Sm2GeMoO8 (space group I-4m2) by a learned potential, Reuss's bound at 300 K, on a structure that the potential relaxed and DFT didn't → Reuss bulk modulus at 300 K by a learned potential 130.1 GPa
MgSn2F6 (space group P2_1/c) by a learned potential, Reuss's bound at 300 K, on a structure that the potential relaxed and DFT didn't → Reuss bulk modulus at 300 K by a learned potential 9.5 GPa
U4Os7Si6 (space group Im-3m) by PET-OMat, Reuss's bound at 300 K (on a structure that the potential relaxed and DFT didn't) → Reuss bulk modulus at 300 K by a learned potential 203 GPa
LuTh2H6 (space group I4/mmm) by PET-MAD, Reuss's bound at 300 K (on a structure that the potential relaxed and DFT didn't) → Reuss bulk modulus at 300 K by a learned potential 74 GPa